DFT results

Q: What does HSE06+D3 give for HfWO5 (P-1)?
A: The calculated least direct gap is 3.39 eV and the density is 8.77 g/cm³.

Task: estimate the r²SCAN result for YScZrO5 (P4mm).
Answer: calculated least direct gap 3.67 eV

Task: estimate the r²SCAN+U result for MgGe2VO6 (R-3).
Answer: calculated least direct gap 1.73 eV

Task: estimate the HSE06 result for P2ON2F2 (Fdd2).
Answer: calculated least direct gap 6.73 eV